First-principles data

- Al₆AgCuW₄ (space group No. 12): GGA-PBEsol mean density of states in a window of roughly ±0.4 eV centred on E_F 0.544 states/eV per atom, G_VRH 63.98 GPa, modulus of elasticity (Hill average) 170.8 GPa, Poisson's ratio (Voigt–Reuss–Hill average) 0.335, isotropic aggregate V_P 5.072 km s⁻¹, polycrystalline transverse sound velocity 2.528 km s⁻¹
- Cd₅SnSe₅Te (space group No. 156), on the lattice of SnGe5Se5Te: OFR2 mean density of states in a window of roughly ±0.4 eV centred on E_F 0.146 states/eV per atom
- rock-salt SnP (space group Fm-3m): SCAN (remark: doubtful) mean density of states in a window of roughly ±0.4 eV centred on E_F 0.329 states/eV per atom
- CrVTa₁₀ (space group No. 12): r²SCAN mean density of states in a window of roughly ±0.4 eV centred on E_F 1.228 states/eV per atom